Simulation summary

| formula | symmetry | case | theory | remark | result |
|---|---|---|---|---|---|
| tetragonal MgAg2SiS4 | I-42m | neutral silver-on-magnesium antisite defect, 32-atom supercell, elemental reference states | HSE06 | doubtful: it includes the strain energy of another functional's geometry | defect formation energy 3.55 eV |
| D024 TiPd3 | P63/mmc | Au substituting for Pd (site 1 of 2), 8.33% Au | MN12-L | - | density of states within about 0.4 eV of the Fermi level 0.612 states/eV per atom |
| trigonal CoNiCu2(11-20) surface | P3m1 | 7.4 Å thick | HSE06 | - | net moment 0.73 μB per atom |
| β-nickel diphosphate | - | neutral vacancy on the oxygen sublattice (site 2 of 3), 33-atom host supercell | HSE06 | not the ground state | computed widest gap near the Fermi level 3.418 eV; computed gap between filled and empty levels 3.418 eV; net spin moment of the cell 12 μB; largest spin moment on one atom 1.788 μB |